Calculated properties

According to HSE06 hybrid DFT, the F-Hf pair (F$_{\mathrm{O}}$–Hf$_{\mathrm{Si}}$) in alpha-quartz SiO$_{2}$ in P3$_{2}$21 (net magnetization 0 μB (q = +1), 1 μB (q = 0), metastable geometry for q = 0) (remark: it has rearranged away from the named sites; one charge is never the lowest (negative U); such values missed their lab check) has a lattice relaxation energy in charge state +1, starting from the relaxed structure of charge state 0 of 1.95 eV.
At the HSE06 hybrid DFT level, the Ca-vacancy pair (Ca$_{\mathrm{Ga}}$–V$_{\mathrm{O}}$) in monoclinic Ga$_{2}$O$_{3}$ (6 O around the Ga site (mean 2.00 Å) and 3 Ga around the O site (mean 1.87 Å), M = 1 μ_B for charge 0, 0 μ_B for charge -1, charge 0 in its metastable form) (remark: one charge is never the lowest (negative U); such values missed their lab check) shows a lattice relaxation energy in charge state 0, starting from the relaxed structure of charge state -1 of 1.30 eV, a HR factor, q = 0, starting at the q = -1 geometry of 46, an energy of the effective phonon mode at charge 0, 1D configuration coordinate for the 0/-1 transition of 23 meV, a lattice relaxation energy in charge state -1, starting from the relaxed structure of charge state 0 of 1.48 eV, a HR factor, q = -1, starting at the q = 0 geometry of 42 and an energy of the effective phonon mode at charge -1, 1D configuration coordinate for the 0/-1 transition of 31 meV.
At the HSE06 hybrid DFT level, Al-site Ge (Ge$_{\mathrm{Al}}$) in AlAs (total magnetic moment 0 μB for q = +1 and 1 μB for q = 0) (remark: such values missed their lab check) shows a lattice relaxation energy in charge state +1, starting from the relaxed structure of charge state 0 of 0.22 eV, a HR factor, q = +1, starting at the q = 0 geometry of 8.5, an energy of the effective phonon mode at charge +1, 1D configuration coordinate for the +1/0 transition of 24 meV, a lattice relaxation energy in charge state 0, starting from the relaxed structure of charge state +1 of 0.19 eV, a HR factor, q = 0, starting at the q = +1 geometry of 8.1 and an energy of the effective phonon mode at charge 0, 1D configuration coordinate for the +1/0 transition of 22 meV.
According to HSE06 hybrid DFT, the B-C pair (B$_{\mathrm{Si}}$–C$_{\mathrm{Si}}$) in beta-Si$_{3}$N$_{4}$ (total magnetic moment 0 μB for q = -1 and 1 μB for q = -2) (remark: the pair isn't bound at some charges; from an extrapolated curve; such values missed their lab check) has a lattice relaxation energy in charge state -2, starting from the relaxed structure of charge state -1 of 2.33 eV and a HR factor, q = -2, starting at the q = -1 geometry of 51.
At the r2SCAN meta-GGA level, the C-Mg pair (C$_{\mathrm{Si}}$–Mg$_{\mathrm{Si}}$) in 4H-SiC (Si_k–Si_k site pair, M(q = -1) = 1 μ_B, M(q = -2) = 0 μ_B) (remark: such values missed their lab check) shows a lattice relaxation energy in charge state -1, starting from the relaxed structure of charge state -2 of 0.33 eV, a HR factor, q = -1, starting at the q = -2 geometry of 4.5, an energy of the effective phonon mode at charge -1, 1D configuration coordinate for the -1/-2 transition of 64 meV, a lattice relaxation energy in charge state -2, starting from the relaxed structure of charge state -1 of 0.40 eV, a HR factor, q = -2, starting at the q = -1 geometry of 5.0 and an energy of the effective phonon mode at charge -2, 1D configuration coordinate for the -1/-2 transition of 73 meV.
According to HISS, a Ge vacancy (V$_{\mathrm{Ge}}$) in hexagonal GeO$_{2}$ (net magnetization 0 μB (q = 0), 1 μB (q = -1), metastable geometry for q = -1) (remark: one charge is never the lowest (negative U); such values missed their lab check) has a lattice relaxation energy in charge state 0, starting from the relaxed structure of charge state -1 of 2.11 eV, a HR factor, q = 0, starting at the q = -1 geometry of 93, an energy of the effective phonon mode at charge 0, 1D configuration coordinate for the 0/-1 transition of 20 meV, an energy of the effective phonon mode at charge -1, 1D configuration coordinate for the 0/-1 transition of 18 meV and a 0 K emission peak width (FWHM) for capture of a VBM hole by the -1 charge state of 0.54 eV.
At the HISS level, Y-site Co (Co$_{\mathrm{Y}}$) in cubic Y$_{2}$O$_{3}$ in Ia-3 (Y site, CN = 6 (O), d$_{avg}$ = 2.28 Å, M = 6 μB (q = +2), 5 μB (q = +1), metastable at q = +1) (remark: the same atoms are lower as another defect; the spin is unsure; a lower electronic state was found; such values missed their lab check) shows a lattice relaxation energy in charge state +2, starting from the relaxed structure of charge state +1 of 1.29 eV, a HR factor, q = +2, starting at the q = +1 geometry of 34, an energy of the effective phonon mode at charge +2, 1D configuration coordinate for the +2/+1 transition of 33 meV, a lattice relaxation energy in charge state +1, starting from the relaxed structure of charge state +2 of 1.38 eV, a HR factor, q = +1, starting at the q = +2 geometry of 34 and an energy of the effective phonon mode at charge +1, 1D configuration coordinate for the +2/+1 transition of 36 meV.
According to HSE06 hybrid DFT, the As-Bi pair (As$_{\mathrm{Ge}}$–Bi$_{\mathrm{Ge}}$) in Ge (total magnetic moment 0 μB for q = +2 and 1 μB for q = +1) (remark: one charge is never the lowest (negative U); the pair isn't bound at some charges; from an extrapolated curve; such values missed their lab check) has a lattice relaxation energy in charge state +1, starting from the relaxed structure of charge state +2 of 0.08 eV and a HR factor, q = +1, starting at the q = +2 geometry of 9.0.
At the HSE06 hybrid DFT level, Hg on Ti's site in tetragonal SrTiO3 in I4/mcm (net spin 0 μB at charge 0 and 1 μB at charge -1, in a metastable form at charge 0) (remark: one charge is never the lowest (negative U); depends on the cell's size; may include a distortion of the host itself; such values missed their lab check) shows a lattice relaxation energy in charge state 0, starting from the relaxed structure of charge state -1 of 1.04 eV, a HR factor, q = 0, starting at the q = -1 geometry of 24, an energy of the effective phonon mode at charge 0, 1D configuration coordinate for the 0/-1 transition of 36 meV, a lattice relaxation energy in charge state -1, starting from the relaxed structure of charge state 0 of 1.25 eV, a HR factor, q = -1, starting at the q = 0 geometry of 28 and an energy of the effective phonon mode at charge -1, 1D configuration coordinate for the 0/-1 transition of 38 meV.
At the r2SCAN meta-GGA level, the Se-H pair (Se$_{\mathrm{As}}$–H$_{\mathrm{i}}$) in GaAs (net magnetization 0 μB (q = +2), 1 μB (q = +1), metastable geometry for q = +1) (remark: one charge is never the lowest (negative U); the pair isn't bound at some charges; such values missed their lab check) shows a lattice relaxation energy in charge state +2, starting from the relaxed structure of charge state +1 of 0.33 eV, a HR factor, q = +2, starting at the q = +1 geometry of 17, an energy of the effective phonon mode at charge +2, 1D configuration coordinate for the +2/+1 transition of 19 meV, an energy of the effective phonon mode at charge +1, 1D configuration coordinate for the +2/+1 transition of 16 meV and a 0 K emission peak width (FWHM) for capture of a VBM hole by the +1 charge state of 0.18 eV.
At the r2SCAN meta-GGA level, the F-H pair (F$_{\mathrm{N}}$–H$_{\mathrm{i}}$) in GaN (total magnetic moment 0 μB for q = +3 and 1 μB for q = +2) (remark: one charge is never the lowest (negative U); the pair isn't bound at some charges; from an extrapolated curve; such values missed their lab check) shows a lattice relaxation energy in charge state +2, starting from the relaxed structure of charge state +3 of 0.92 eV.
At the HSE06 hybrid DFT level, Ag on Al's site in α-Al2O3 in R-3c (net spin 1 μB at charge -1 and 0 μB at charge -2) (remark: such values missed their lab check) shows a lattice relaxation energy in charge state -1, starting from the relaxed structure of charge state -2 of 1.44 eV, a HR factor, q = -1, starting at the q = -2 geometry of 43, an energy of the effective phonon mode at charge -1, 1D configuration coordinate for the -1/-2 transition of 27 meV, a lattice relaxation energy in charge state -2, starting from the relaxed structure of charge state -1 of 1.54 eV, a HR factor, q = -2, starting at the q = -1 geometry of 51 and an energy of the effective phonon mode at charge -2, 1D configuration coordinate for the -1/-2 transition of 24 meV.
At the HSE06 hybrid DFT level, Hf-site Si (Si$_{\mathrm{Hf}}$) in ordered Hf$_{0.5}$Zr$_{0.5}$O$_{2}$ in Pc (net magnetization 0 μB (q = 0), 1 μB (q = -1), metastable geometry for q = -1) (remark: it has rearranged away from the named sites; from an extrapolated curve; such values missed their lab check) shows a lattice relaxation energy in charge state -1, starting from the relaxed structure of charge state 0 of 0.95 eV and a HR factor, q = -1, starting at the q = 0 geometry of 22.
According to r2SCAN with HSE06 band edges, N on As's site in cubic BAs in F-43m (remark: unreliable, as a larger cell changes the relaxation energy greatly) has a reorganisation energy λ for hole capture by a centre of charge -1 of 0.51 eV and a mean phonon energy of the q → q + 1 hole-capture transition with q = -1 of 43 meV.
According to HISS, a Te interstitial (Te$_{\mathrm{i}}$) in CdTe (total magnetic moment 1 μB for q = +1 and 0 μB for q = 0) (remark: such values missed their lab check) has a lattice relaxation energy in charge state +1, starting from the relaxed structure of charge state 0 of 0.28 eV, a HR factor, q = +1, starting at the q = 0 geometry of 61, an energy of the effective phonon mode at charge +1, 1D configuration coordinate for the +1/0 transition of 4 meV, a lattice relaxation energy in charge state 0, starting from the relaxed structure of charge state +1 of 0.35 eV, a HR factor, q = 0, starting at the q = +1 geometry of 37 and an energy of the effective phonon mode at charge 0, 1D configuration coordinate for the +1/0 transition of 9 meV.
According to r2SCAN meta-GGA, N on C's site next to interstitial H in C in Fd-3m (net spin 1 μB at charge +1 and 0 μB at charge 0) (remark: such values missed their lab check) has a lattice relaxation energy in charge state +1, starting from the relaxed structure of charge state 0 of 0.42 eV, a HR factor, q = +1, starting at the q = 0 geometry of 3.5, an energy of the effective phonon mode at charge +1, 1D configuration coordinate for the +1/0 transition of 121 meV, a lattice relaxation energy in charge state 0, starting from the relaxed structure of charge state +1 of 0.61 eV, a HR factor, q = 0, starting at the q = +1 geometry of 4.6 and an energy of the effective phonon mode at charge 0, 1D configuration coordinate for the +1/0 transition of 133 meV.